DFT results

Within DFT (r2SCAN), K$_{2}$TlAsF$_{6}$ in R3 is found to have an E$_{form}$ of -2.46 eV per atom.